Simulation summary

* MgInSnPb (P4mm): r2SCAN meta-GGA average volume per atom 26.4 Å³/atom